compound	case	functional	remark	result
cubic TmMg (100) on cubic SiGe (110)	-	r2SCAN+rVV10	this method failed a lab check: work of separation	work of separation 3.00 J/m^2
AuCu3/ZnO (0001) interface	-	r²SCAN	-	interfacial energy per unit area (γ_int) 1.16 J/m^2
antifluorite K2S (110) on cubic LaAlO3 (110)	-	r2SCAN+rVV10	-	work of separation 0.86 J/m^2; minimum interfacial distance 2.70 Å; interface dipole potential step ΔV -1.44 eV
Ag3W on ZrO2	-	r2SCAN with HSE06 band edges	a learned potential made the glass; doubtful	ΦBp 3.92 eV
I4/mmm Ba2SnO4(001) on F-43m InP(100)	-	r2SCAN+rVV10	-	work of separation 0.94 J/m^2; minimum interfacial distance 2.17 Å; interface dipole potential step ΔV -2.20 eV
amorphous-SiO2/mostly crystalline HfO2 interface with an oxide layer of Li at a dose of 10.9×10¹⁴ cations per cm²	-	r2SCAN with HSE06's opening	a learned potential made the glass; this method failed its lab check	theoretical VBM-to-CBM gap of the slab 4.949 eV
trigonal PtSe2 (0001) on orthorhombic La3TaO7 (110)	-	r2SCAN+rVV10	-	minimum interfacial distance 2.71 Å; interface dipole potential step ΔV 0.81 eV
orthorhombic AlInN2 (010) [wurtzite (10-10)] contacted by rhombohedral Ti2O3 (01-12)	-	r2SCAN+rVV10 with HSE06 band edges	this method failed a lab check: a barrier's change between two metals on one substrate	ΦBn 0.12 eV; ΦBp 2.40 eV
W (110)/TiN (110) stack	-	r2SCAN+rVV10	-	work of separation 3.93 J/m^2; Wad (capped at 2γ_metal) 3.93 J/m^2; θc 90 °; interfacial separation 1.79 Å
monoclinic Al2O3 (100) contacted by orthorhombic Cr3C2 (001)	-	r2SCAN+rVV10 with HSE06 band edges	this method failed a lab check: a barrier's change between two metals on one substrate	ΦBn 2.14 eV; ΦBp 4.50 eV
IrGe/InAlP2 (001) interface	-	r2SCAN with HSE06 band edges	this method failed a lab check: a barrier's change between two contacts on one III–V crystal; this method failed a lab check: a barrier's change between two nitrides or other such compounds on Si or Ge	ΦBn 1.31 eV; ΦBp 0.93 eV
α-Ta (111) on tetragonal BaMoO4 (001)	-	r2SCAN+rVV10	-	minimum interfacial distance 1.91 Å; interface dipole potential step ΔV 0.75 eV
In(101) on BaWO4(001) (scheelite structure)	-	r2SCAN+rVV10	this method failed a lab check: a work of adhesion's change between two substrates	work of separation 0.37 J/m^2; Wad (capped at 2γ_metal) 0.37 J/m^2; θc 107 °
P6222 NbSi2(0001) on P63/mmc SrCuAs(0001)	-	r2SCAN+rVV10	-	minimum interfacial distance 3.02 Å; interface dipole potential step ΔV 1.87 eV
hexagonal GaN (10-10) on top of orthorhombic MgTi2O5 (110)	-	r2SCAN+rVV10 with HSE06 band edges	-	valence band offset of GaN with respect to MgTi2O5 1.31 eV; conduction band offset of GaN with respect to MgTi2O5 0.06 eV
orthorhombic Si2CN4 (100) on hexagonal Ti (0001), which rearranged	-	r2SCAN+rVV10	an idealized interface; this method failed its lab check	inverse interface capacitance (electronic response only) -4.6 m²/F; EOT increase with ions held fixed -1.6 Å
monolayer ZrS2 on Mo(110)	-	r2SCAN+rVV10 with HSE06 band edges	the sheet didn't stay whole; this method failed a lab check: a barrier's change between two contacts, against spectra	ΦBn 0.642 eV; ΦBp 1.344 eV
V3B2 on ZnO(10-10)	-	r²SCAN	-	interfacial energy per unit area (γ_int) 0.57 J/m^2
TiAl (101)/tetragonal zirconia-structured HfO2 (101) stack	-	r2SCAN+rVV10	this method failed a lab check: a work of adhesion's change between two substrates	work of separation 1.62 J/m^2; Wad (capped at 2γ_metal) 1.62 J/m^2; θc 102 °
GaAs1−xPx (x = 0.75)/GaP interface, strained to AlP0.9375Sb0.0625 (110)	-	HSE06+SOC	-	conduction band offset of GaP with respect to GaAs0.25P0.75 -0.065 eV; valence band offset of GaAs0.25P0.75 with respect to GaP 0.125 eV; theoretical Eg(GaAs0.25P0.75) 2.086 eV; theoretical Eg(GaP) 2.145 eV
P6322 Ni3N(10-11) on F-43m AlSb(110)	-	r2SCAN+rVV10 with HSE06 band edges	this method failed a lab check: a barrier's change between two metals on one substrate	ΦBn 0.82 eV; ΦBp 0.73 eV
Co3Rh on HfO2	-	r²SCAN	a learned potential made the glass; this method failed a lab check: effective work function on HfO₂	EWF 4.333 eV
Al0.8Hf0.2O1.6 on top of 4H-SiC	-	r2SCAN with hybrid band edges	a learned potential made the glass; this method failed a lab check: barrier for electrons	conduction band offset of Al0.8Hf0.2O1.6 with respect to 4H-SiC 1.222 eV
Sb substituting for Si at the Er3Si5(0001)/Si(111) interface	1.3·10¹⁴ at./cm²	r²SCAN	the Fermi level reaches a band edge; a lone dopant may differ; an idealized interface; this method failed its lab check	ΔΦBn (doped − undoped) -0.06 eV